First-principles data

Task: estimate the MS1 result for ordered HfSi₀.₅Ge₀.₅O₄ (I4̄m2).
Answer: mixing energy relative to HfSiO₄ and HfGeO₄ in the I41/amd structure 6.322 meV/atom